First-principles data

We ran MACE-MPA-0+D3(BJ) (machine-learned potential) on MoWSe₄ (space group Pmma) (+2% biaxial strain in the (100) plane) and found that its average volume per atom is 21.2 A^3/atom. We ran GFN1-xTB (tight binding) on zincblende silver monochloride (+3% uniaxial strain along [110]) and found that its strain-induced change in total energy is 1.340 meV/atom and its tension-positive uniaxial stress is 0.565 GPa. When BaSrTi2O6 (space group P4/mmm) (+1% uniaxial strain along [110]) is calculated with rigid-ion Morse (force field), the strain-induced change in total energy is 0.539 meV/atom and the tension-positive uniaxial stress is 1.375 GPa. When Pb₄SSe₂Te (space group Pmm2) (-3% biaxial strain in the (001) plane) is calculated with rev-vdW-DF2, the cell parameter a is 4.264 angstrom, the lattice constant b is 12.72 angstrom, the cell length c is 4.294 angstrom, the density is 8.177 g/cm³, the average distance from each atom to its closest neighbor is 2.938 angstrom and the shortest center-to-vertex distance in the Pb coordination polyhedron is 2.837 angstrom. We ran optB88-vdW on Sn₄S₂TeSe (space group Pm) (+2.4% biaxial strain in the (001) plane, other dimensions held) (remark: doubtful) and found that its electron band mass is 0.41 m₀. We ran MACE-MPA-0 (machine-learned potential) on BiNdNaI (space group P4/mmm) and found that its elastic stiffness constant C44 is 10.10 GPa, its ν_H is 0.299, its speed of sound (longitudinal, polycrystalline) is 3.083 km s⁻¹, its transverse wave speed c_T in a polycrystalline solid is 1.650 km s⁻¹ and its Debye temperature from elastic wave velocities is 168.1 K. When SnTiSr₂O₆ (space group P4/mmm) (P4/mmm order with 67% unlike pairs) is calculated with PBEsol, the density is 5.759 g/cm³ and the average distance from each atom to its closest neighbor is 2.130 angstrom. We ran rigid-ion Morse (force field) on GeSi₃O₈ (space group C2/m) (+2% uniaxial strain along [001], other dimensions held) and found that its strain-induced change in total energy is 4.655 meV/atom and its tension-positive uniaxial stress is 8.402 GPa. When Ga₃InO₆ (space group Cm) (at 12 GPa) is calculated with PBEsol, the average volume per atom is 10.2 A^3/atom. When LiTaO3 (space group Cmcm) is calculated with PBE, the calculated band-gap energy is 3.76 eV. Experimentally, LiTaO3 (R3c) has a band gap of 4.7 eV. When AgCo₃ (space group Pmmm) (-1.5% biaxial strain in the (001) plane) is calculated with r2SCAN, the near-Fermi-level density of states (DOS, window half-width ≈ 0.2 eV) is 0.948 states/eV per atom, the Fermi-surface average of v_F is 3.250 10⁵ m/s, the spin polarization near the Fermi level is -71.84 % and the max. atomic spin moment m_s is 1.895 μ_B. When Al₃GaN₄ (space group P4̄3m) (-2% biaxial strain in the (001) plane) is calculated with PBE, the average volume per atom is 10.9 A^3/atom. We ran SevenNet-0 (machine-learned potential) on Pb2ZrSnO6 (space group P4/mmm) and found that its formation enthalpy is -1.91 eV/atom. We ran PBE on an atomically thin sheet of BiSb₃Te₆ and found that its E_vac − E_CBM is 4.42 eV. We ran PET-OMAD-S (machine-learned potential) on Al₃Ga₂NP₄ (space group Cm) (-1% biaxial strain in the (100) plane) and found that its strain-induced change in total energy is 2.124 meV/atom and its mean biaxial stress (tension positive) is -1.870 GPa. When Ti2PtNiSi2 (space group Pmn21) (+1.5% biaxial strain in the (010) plane, other dimensions held) is calculated with BLYP, the near-Fermi-level density of states (DOS, window half-width ≈ 0.4 eV) is 0.606 states/eV per atom, the strain-induced change in total energy is 7.704 meV/atom and the mean biaxial stress (tension positive) is 5.274 GPa.